First-principles data

Na adatom on a free-standing h-BN monolayer with a 21.8° 5-7 grain boundary with N-N bonds, adsorbed state for incidence from below | r2SCAN+rVV10 | atoms-in-molecules (AIM) charge on Na 0.15 e | m_Hirshfeld(Na) 0.78 μB | net spin moment 1 μB | minimum Na–N distance 2.90 angstrom